DFT results

C₂H₆S₆ (P2₁/c)
functional: r2SCAN+D3(BJ)
d_avg (S site to first-shell neighbours): 1.645 Å

Bi₃SbS₃ (P2₁/m)
functional: DFT-HSE06
d_avg (S site to first-shell neighbours): 2.894 Å

Ta2S5 (C2/c)
functional: DFT-r2SCAN
d_avg (S site to first-shell neighbours): 2.493 Å

Ag₆AsPS₈ (Pm), using the Ag₆AsPSe₈ cell parameters
functional: DFT-r2SCAN
remark: doubtful: the result may have an error that comes from the set-up or the analysis
d_avg (S site to first-shell neighbours): 2.453 Å

TaEuS₄ (C2/c)
functional: DFT-PBEsol
d_avg (S site to first-shell neighbours): 2.396 Å

Mo₂Y₅S₁₂ (C2/m)
functional: DFT-r2SCAN
d_avg (S site to first-shell neighbours): 2.643 Å

C₄H₁₀N₄S₂ (P2₁/c)
functional: HSE06+D3
d_avg (S site to first-shell neighbours): 1.352 Å

NbCaBa₂S₆ (C2/m)
functional: DFT-r2SCAN
d_avg (S site to first-shell neighbours): 2.440 Å

TiIn₂S₃ (P2₁/m)
functional: r2SCAN+rVV10
d_avg (S site to first-shell neighbours): 2.448 Å

Bi₂S₃ (P2₁/m)
functional: DFT-r2SCAN
d_avg (S site to first-shell neighbours): 2.855 Å

C₂H₉N₄S₄P (Cc)
functional: rVV10
d_avg (S site to first-shell neighbours): 1.868 Å

C₅H₈S₃ (C2/c)
functional: HSE06+D3
d_avg (S site to first-shell neighbours): 1.739 Å

AgLa₄S₇ (C2/m)
functional: DFT-r2SCAN
d_avg (S site to first-shell neighbours): 2.797 Å

W₂InCuS₈ (C2/c)
functional: DFT-PBEsol
d_avg (S site to first-shell neighbours): 2.485 Å

BaSbS₂F (P2₁/c)
functional: r2SCAN+D3(BJ)
d_avg (S site to first-shell neighbours): 2.464 Å